Calculated properties

- Br3ClGeRb2 (No. 71): vdW-DF2 Debye temperature from elastic constants 148.1 K
- AlAs4GaMgSn (No. 82): mTASK hole effective mass mh* harmonically averaged over directions 0.261 m₀
- Hf3ZrSe4H8 (R3m): AM05 (remark: doubtful: the gap is so narrow that the bands may be inverted) hole effective mass mh* harmonically averaged over directions 0.051 m₀
- Al6TiW (No. 12), neutral N interstitial (N_i), 24-atom cell, from the pure elements: LDA (remark: doubtful: it includes the strain energy of another functional's geometry) formation energy E_f -0.52 eV
- Cr7Co (P4/mmm), middle pair: r2SCAN (remark: doubtful) mean density of states in a window of roughly ±0.4 eV centred on EF 0.518 states/eV per atom, spin polarization ratio near the Fermi energy 75.32 %, total spin magnetic moment of the cell 6.432 μ_B, largest local spin magnetic moment μ_spin 2.610 μ_B
- Rb2AuCl (R-3m), Se substituting for Cl, 1 in 7: LDA energy of substitution 3.58 eV
- CuFe3Sc2 (10-10) surface (No. 194), 12.5 Å film: HSE06 calculated Eg 0.00 eV
- Ti3Nb2VN6 (Pmm2), W substituting for Nb (site 1 of 2), 1 in 8: PBEsol energy of substitution 1.99 eV
- VPtS2Se2 (C2/m): r2SCAN+D3(BJ) mean density of states in a window of roughly ±0.4 eV centred on EF 0.345 states/eV per atom, spin polarization ratio near the Fermi energy 58.06 %, largest local spin magnetic moment μ_spin 1.267 μ_B
- AlB2N3 (Pm), Sb substituting for N (site 4 of 6), 1 in 36: r2SCAN calculated largest energy gap near the Fermi level 1.810 eV, calculated highest occupied to lowest unoccupied eigenvalue gap 1.810 eV
- CuLa2NiPd (No. 11): PBEsol frequency of the lowest Γ-point optical mode (negative values denote imaginary frequencies) 48.50 cm^-1
- B3Fe7 (No. 186), neutral C interstitial (C_i), 40-atom cell: HSEsol mean density of states in a window of roughly ±0.4 eV centred on EF 0.245 states/eV per atom, spin polarization ratio near the Fermi energy -20.30 %, total spin magnetic moment of the cell 69.37 μ_B, largest local spin magnetic moment μ_spin 2.906 μ_B